DFT-PBEsol run on TiNbO4 (#119), (100) face, 5.9 Å film finished: mean distance to the nearest neighbour = 1.900 Å, distance between the film's outermost nuclei = 4.541 Å, shortest distance between two atoms = 1.796 Å
DFT-PBE run on Pb2Pd3As (#166) finished: lattice constant a = 5.886 Å, lattice constant c = 11.96 Å
DFT (LDA) run on Rb4CaCd3Cl12 (#229) finished: volume = 27 Å³/atom
GFN1-xTB (tight binding) run on Ti6CN5 (#12) finished: shear modulus (Hill average) = 109.4 GPa, Young's modulus (Hill average) = 285.1 GPa, Poisson's ratio (Hill average) = 0.303
rev-vdW-DF2 run on FeI2 (#164), nanosheet, 1 layer finished: work function = 5.1 eV
DFT-PBEsol run on Cs3KAg4Ti2Te8 (Amm2) finished: formation energy = -0.7 eV/atom
DFT-PBEsol run on Heusler MnFe2Si finished: density of states within about 0.2 eV of the Fermi level = 1.002 states/eV per atom, mean Fermi velocity = 1.349 10⁵ m/s, spin polarisation near the Fermi level = 97.77 %, largest spin moment on one atom = 2.374 μB
HSE06@PBE run on cubic diamond (C), (111) face, 10.3 Å film, hydrogen-capped finished: calculated band gap = 3.5 eV [measured: bulk C (diamond, Fd-3m): band gap 5.47 eV (300 K)]
DFT-PBE run on RuNi, (100) film, about 8 Å thick ({111} on the underlying cubic axes), with Cu for the outermost Ni finished: density of states within about 0.2 eV of the Fermi level = 1.115 states/eV per atom
HSE06@PBE run on RbAu (#221), (110) face, 11.9 Å film finished: calculated band gap = 1.2 eV
DFT-PBEsol run on Sc2O3 (#148), (11-20) face, 8.1 Å film finished: electron affinity = 2.7 eV
DFT-PBEsol run on BaCaTi2O6 (#123) finished: volume = 12 Å³/atom
LAK run on ordered Hf0.75Zr0.25O2 (#121), neutral interstitial Li, 24-atom cell, from the pure elements (remark: doubtful: it includes the strain energy of another functional's geometry) finished: formation energy = 2.0 eV
DFT-PBE run on GeSb2Se2Te2 (#166), (10-11) face, 11.0 Å film finished: electron affinity = 4.3 eV
RPBE run on Li2TaNbO6 (#5) (remark: doubtful: it includes the strain energy of another functional's geometry) finished: energy of mixing from LiNbO3 and LiTaO3 in the C2/m structure = 1.001 meV/atom
DFT-r2SCAN run on ordered AlAs0.5Sb0.5 (#160), neutral Al vacancy (next to 1 As and 3 Sb), 28-atom cell finished: calculated widest gap near the Fermi level = 0.397 eV, calculated gap between filled and empty levels = 0.000 eV